Calculated properties

compound  space group  method  remark  E_mix (ref. BeAt2 and ZnAt2, both Ibam) [meV/atom]
At8Be3Zn  C2, no. 5  optB86b-vdW  doubtful: it includes the strain energy of another functional's geometry  4.332